{"compound": "orthorhombic Al3As2Sb", "space_group": "Imm2", "system": "Ge_Sb, 1 in every 5 substituted", "method": "DFT (PBEsol)", "energy of substitution [eV]": 0.91}
{"compound": "monoclinic GaAl5N3P3", "space_group": "Cm", "system": "Ge_Al (site 1 of 5), 1 in every 15 substituted", "method": "SCAN", "remark": "doubtful: it includes the strain energy of another functional's geometry", "energy of substitution [eV]": 3.55}
{"compound": "hexagonal MoC (molybdenum monocarbide)", "space_group": "P63/mmc", "system": "Sn_Mo, 1 in every 18 substituted", "method": "PET-OMAD-S (machine-learned potential)", "energy of substitution [eV]": 4.25}
{"compound": "NbW2C2N", "space_group": "P3m1", "system": "P substituting for N, 1 in 4", "method": "DFT (LDA)", "energy of substitution [eV]": 3.02}